Simulation summary

Q: What does r2SCAN with semicore states give for a Ga atom (bonded to 5 O at 1.89 to 2.02 Å) in amorphous InGaZnO4 (cooled at 3 K/ps) (defect-free, quenched sample 8) (remark: such values missed their lab check; a learned potential made the glass)?
A: The nuclear quadrupole coupling constant C_Q of ⁷¹Ga is 13.1 MHz.